{"compound": "trigonal C₃NbTa₂", "space_group": "P3̄m1, No. 164", "system": "(101̄0)-oriented surface, 5.5 Å film", "method": "r2SCAN", "surface energy γ [J/m2]": 3.38}
{"compound": "orthorhombic NbO₄Sc", "space_group": "Pmn2₁, No. 31", "system": "(100)-oriented surface, 6.8 Å film", "method": "PBEsol", "surface energy γ [J/m2]": 1.08}
{"compound": "trigonal C₂SiTa", "space_group": "P3m1, No. 156", "system": "(112̄0)-oriented surface, 4.8 Å film", "method": "r2SCAN", "remark": "doubtful: it includes the strain energy of another functional's geometry", "surface energy γ [J/m2]": 2.27}
{"compound": "tetragonal gamma-AlLiO₂", "system": "(001)-oriented surface, 7.8 Å film", "method": "PET-OMAD-S (machine-learned potential)", "surface energy γ [J/m2]": 1.69}
{"compound": "h-Al₂Ti", "system": "(100)-oriented surface, 7.8 Å film", "method": "EAM (force field)", "surface energy γ [J/m2]": 1.05}
{"compound": "orthorhombic CoCu₃", "space_group": "Pmmm, No. 47", "system": "(110)-oriented surface, 4.1 Å film", "method": "PBEsol", "surface energy γ [J/m2]": 1.78}
{"compound": "hexagonal CaGa₂", "space_group": "P6₃/mmc, No. 194", "system": "(101̄0)-oriented surface, 7.8 Å film", "method": "LDA", "surface energy γ [J/m2]": 1.65}
{"compound": "tetragonal Cd", "space_group": "I4/mmm, No. 139", "system": "(110)-oriented surface, 13.6 Å film", "method": "PET-OMat-S (machine-learned potential)", "surface energy γ [J/m2]": 0.26, "expt.": "Cd (phase not stated): mean surface energy 0.67 J/m² (573 K)"}
{"compound": "tetragonal ordered Cs₀.₅Li₀.₅Br", "space_group": "P4/nmm, No. 129", "system": "(100)-oriented surface, 13.1 Å film", "method": "PBE+D3", "remark": "doubtful: it includes the strain energy of another functional's geometry", "surface energy γ [J/m2]": 0.29}
{"compound": "hcp Al", "space_group": "P63/mmc", "system": "(10-10) surface, 7.4 Å film", "method": "PBE", "surface energy γ [J/m2]": 0.80, "expt.": "Al (Fm-3m): mean surface energy 0.98 J/m²"}
{"compound": "trigonal CGe₆Si", "space_group": "P3m1, No. 156", "system": "(112̄0)-oriented surface, 9.6 Å film", "method": "r2SCAN", "remark": "doubtful: it includes the strain energy of another functional's geometry", "surface energy γ [J/m2]": 0.84}
{"compound": "orthorhombic Bi₂Se₃", "space_group": "Pnma, No. 62", "system": "(100)-oriented surface, 11.7 Å film", "method": "PBEsol", "surface energy γ [J/m2]": 0.15}
{"compound": "orthorhombic Mo₂W", "space_group": "Fmmm, No. 69", "system": "(010)-oriented surface, 11.1 Å film", "method": "PBEsol", "surface energy γ [J/m2]": 3.28}
{"compound": "theta-Al₂O₃", "system": "(100)-oriented surface, 5.8 Å film", "method": "PBE", "surface energy γ [J/m2]": 0.56, "expt.": "Al2O3 (phase not stated): mean surface energy 0.905 J/m² (polycrystal)"}
{"compound": "monoclinic Al₂As₃GaIn₃P₃", "space_group": "Cm, No. 8", "system": "(010)-oriented surface, 6.1 Å film", "method": "MS2", "remark": "doubtful: it includes the strain energy of another functional's geometry", "surface energy γ [J/m2]": 0.81}
{"compound": "TiSiC2", "space_group": "P3m1", "system": "(11-20) surface, 8.1 Å film", "method": "PBEsol", "surface energy γ [J/m2]": 2.08}
{"compound": "monoclinic ordered In₀.₄Ga₀.₆As", "space_group": "Cm, No. 8", "system": "(010)-oriented surface, 6.2 Å film", "method": "MACE-MPA-0+D3(BJ) (machine-learned potential)", "surface energy γ [J/m2]": 0.73}
{"compound": "orthorhombic Fe₂KS₃", "space_group": "Cmcm, No. 63", "system": "(110)-oriented surface, 13.3 Å film", "method": "LDA", "remark": "doubtful: it includes the strain energy of another functional's geometry", "surface energy γ [J/m2]": 0.27}
{"compound": "ZrTiC2", "space_group": "R-3m", "system": "(11-20) surface, 4.8 Å film", "method": "PET-OMAD-S (machine-learned potential)", "surface energy γ [J/m2]": 3.63}
{"compound": "rhombohedral ordered Ga₀.₅Al₀.₅N", "space_group": "R3̄m, No. 166", "system": "(112̄0)-oriented surface, 7.3 Å film", "method": "PBE", "remark": "doubtful: it includes the strain energy of another functional's geometry", "surface energy γ [J/m2]": 2.31}
{"compound": "orthorhombic NbS₄V", "space_group": "Cmmm, No. 65", "system": "(010)-oriented surface, 16.6 Å film", "method": "PET-OMAD-S (machine-learned potential)", "surface energy γ [J/m2]": 0.36}
{"compound": "RuNiSi4", "space_group": "C2/m", "system": "(100) surface, 6.3 Å film", "method": "PBE", "surface energy γ [J/m2]": 1.18}
{"compound": "orthorhombic TaV", "space_group": "Cmmm, No. 65", "system": "(100)-oriented surface, 8.0 Å film", "method": "PBEsol", "remark": "doubtful: it includes the strain energy of another functional's geometry", "surface energy γ [J/m2]": 2.61}
{"compound": "HfZrC2", "space_group": "P4/mmm", "system": "(110) surface, 11.5 Å film", "method": "PET-OMAD-S (machine-learned potential)", "surface energy γ [J/m2]": 1.85}
{"compound": "cubic Ga₂LiPd", "space_group": "Fm3̄m, No. 225", "system": "(110)-oriented surface, 8.8 Å film", "method": "MACE-MPA-0 (machine-learned potential)", "surface energy γ [J/m2]": 0.66}
{"compound": "YInN2", "space_group": "P4/nmm", "system": "(100) surface, 3.4 Å film", "method": "PBE", "surface energy γ [J/m2]": 1.29}
{"compound": "WZ AlAs", "system": "(101̄0)-oriented surface, 6.9 Å film", "method": "PET-OMat-S (machine-learned potential)", "surface energy γ [J/m2]": 0.62}
{"compound": "monoclinic GeIrPtSi", "space_group": "P2₁/m, No. 11", "system": "(010)-oriented surface, 5.5 Å film", "method": "PBE", "surface energy γ [J/m2]": 1.58}
{"compound": "cubic B₆Y", "space_group": "Pm3̄m, No. 221", "system": "(111)-oriented surface, 4.7 Å film", "method": "r2SCAN", "remark": "doubtful: it includes the strain energy of another functional's geometry", "surface energy γ [J/m2]": 1.57}
{"compound": "cubic SbTh", "space_group": "Fm3̄m, No. 225", "system": "(001)-oriented surface, 9.4 Å film", "method": "r²SCAN+rVV10", "surface energy γ [J/m2]": 0.83}
{"compound": "MoSi2-type Al₂Fe", "system": "(101)-oriented surface, 14.0 Å film", "method": "PBEsol", "remark": "doubtful", "surface energy γ [J/m2]": 2.58}
{"compound": "trigonal CdMgSSe", "space_group": "P3m1, No. 156", "system": "(112̄0)-oriented surface, 6.3 Å film", "method": "r2SCAN", "remark": "doubtful: it includes the strain energy of another functional's geometry", "surface energy γ [J/m2]": 0.49}